DFT results

Formula & System & Theory & Remark & Bi 4f core-level shift with respect to Bi_Ge in the +1 charge state [eV] & Initial-state Bi 4f binding-energy shift with respect to the Bi_Ge defect with charge +1 [eV] & Final-state relaxation contribution to the Bi 4f BE shift (reference: Bi on the Ge sublattice at charge +1) [eV] \\
\hline
germanium (Ge) & substitutional C impurity next to a substitutional Bi impurity ($\mathrm{C_{Ge}}$–$\mathrm{Bi_{Ge}}$), at the measured lattice, charge -1, atom: Bi with 3 Ge at 2.71 to 2.73 Å and 1 C at 2.72 Å, part of the defect & r2SCAN ΔSCF & such values missed their lab check, which had only other elements; one k-point can split like atoms by about 0.3 eV; the frozen core may make Bi's shifts too large & -1.03 & -0.94 & -0.09 \\